First-principles data

| compound | case | functional | remark | energy per atom to break the cluster up completely into isolated adatoms on the surface [eV] | detachment energy of one atom to an isolated adatom [eV] |
|---|---|---|---|---|---|
| Ru5 cluster on a (101)-oriented α-cristobalite SiO2 substrate with NH2 at an areal density of 4.9 nm⁻² | lowest-energy structure found, unreacted with the surface | PBEsol | the same calculation in r2SCAN+rVV10 missed its lab check; may include a change of the surface itself; an atom lies within the surface; includes the cost of raising sunken adatoms to the surface; a cluster changed between flat and heaped in this method; the surface is metastable, as it has a lower form | 1.41 | 2.81 |
| a 6-atom Pd cluster on bare TiN(100) | lowest form found, unreacted with the surface | r2SCAN+rVV10 | this method missed its lab check; a larger cell may hold a lower, longer shape; the program warned about an electronic state | 0.75 | 0.73 |